First-principles data

According to LAK on r²SCAN geometries, an H atom (of a hydroxyl; nearest O at 0.993 and 1.67 Å; its O has Ga at 1.86 Å (which has 4 O), Zn at 1.95 Å (2 O)) at interstitial H (charge -1; as a hydroxyl; nearest metals Ga at 2.4 Å, Zn at 2.5 Å, Ga at 2.5 Å, Zn at 2.7 Å and Zn at 2.8 Å) in amorphous InGaZnO4 (cooled at 3 K/ps) (remark: such values missed their lab check, which had only other elements; a learned potential made the glass; it may ionize in a larger cell; metals trap two of the electrons, and in HSE06 such forms are almost never as stable as charge +1; includes a lasting rearrangement of the glass) has a C_Q(²H) of 0.204 MHz and a quadrupole asymmetry parameter η of 0.08.